First-principles data

According to HSE06 hybrid DFT, a Ga dangling bond (backed by two As and one O) with Si in place of the Ga near the interface of Al2O3 on Ga-terminated GaAs(001) (0.7 Å into the GaAs from interface 1, the upper cation-terminated (001) face of GaAs against Al2O3) (remark: one site in one model; shallow levels aren't counted; the defect moves or rebonds away from this site) has a stable charge with the Fermi level at the VBM of GaAs of 2 e and a stable charge with the Fermi level at the CBM of GaAs of 0.00 e.

At the HISS level, Ga_As near the pseudomorphic Al0.25Ga0.75As/GaAs(001) heterointerface (0.9 Å into the GaAs from interface 1, at a site bonded to 4 Ga) (remark: one site in one model; shallow levels aren't counted) shows a stable charge with the Fermi level at the VBM of GaAs of 1 e and a stable charge with the Fermi level at the CBM of GaAs of -2 e.